crystal & space group & theory & remark & result \\
\hline
BaSrTaNbO7 & P1 & DFT (PBEsol) & doubtful: it relaxed to a cell whose proportions differ from the given one's by over 8% & reciprocal of the direction-averaged inverse hole effective mass 1.814 m_e; modulus of rigidity (Hill average) 19.73 GPa; aggregate Young's modulus Y (VRH) 54.66 GPa; highest Γ-point phonon frequency of the simulation cell 855.3 cm⁻¹; mixing energy relative to Sr2TaNbO7 and Ba2TaNbO7 in the Cm structure 7.405 meV/atom; Poisson's ratio (Voigt–Reuss–Hill average) 0.385 \\
LaY4LiS8 & I-4, #82 & DFT (r2SCAN) & - & reciprocal of the direction-averaged inverse hole effective mass 0.635 m_e; highest Γ-point phonon frequency of the simulation cell 312.3 cm⁻¹ \\
Ba2Sr2P2O & I4/mmm, #139 & SCAN & - & reciprocal of the direction-averaged inverse hole effective mass 0.358 m_e \\
SrAg2Se2 & I4/mmm, #139 & DFT (PBEsol) & doubtful & reciprocal of the direction-averaged inverse hole effective mass 0.800 m_e \\